Simulation summary

Crystal  Symmetry  Method  Remark  Result
BiTeS2  C2  HSE06+D3(BJ)  doubtful  hole conductivity effective mass (directional harmonic mean) 0.544 mₑ
monoclinic BaSrLa2I10  C2, no. 5  AM05  -  hole conductivity effective mass (directional harmonic mean) 0.620 mₑ
B2ClBr5  Pm  r2SCAN+D3(BJ)  doubtful  hole conductivity effective mass (directional harmonic mean) 2.329 mₑ
MgPbAsP  I212121  LDA  -  hole conductivity effective mass (directional harmonic mean) 0.097 mₑ
Al3BSbAs3  Amm2  LDA  -  hole conductivity effective mass (directional harmonic mean) 0.230 mₑ; maximum zone-centre vibrational frequency of the computational cell 552.1 cm-1; mixing energy relative to Al3BSb4 and Al3BAs4 in the Amm2 structure -45.52 meV per atom
In2SSe2  Imm2  PBEsol+D4  doubtful  hole conductivity effective mass (directional harmonic mean) 0.292 mₑ
AlPS4  I-4  MS-PBEl  doubtful  hole conductivity effective mass (directional harmonic mean) 0.980 mₑ
triclinic Rb2In2SiGe3O12  P1, no. 1  r2SCAN+D3(BJ)  doubtful  hole conductivity effective mass (directional harmonic mean) 4.125 mₑ
K2CdSiO4  I-4  LDA  -  hole conductivity effective mass (directional harmonic mean) 3.835 mₑ
MgCd2HgS4  Amm2  LDA  -  hole conductivity effective mass (directional harmonic mean) 0.270 mₑ
tetragonal MgBeHg2S4  I-42m, no. 121  r2SCAN  -  hole conductivity effective mass (directional harmonic mean) 0.384 mₑ
tetragonal ordered Mg0.2Cd0.8Te  I-4, no. 82  PBEsol  -  hole conductivity effective mass (directional harmonic mean) 0.201 mₑ; VRH shear modulus G 13.50 GPa; modulus of elasticity (Hill average) 36.42 GPa; elastic stiffness constant C11 54.87 GPa; elastic stiffness constant C12 30.85 GPa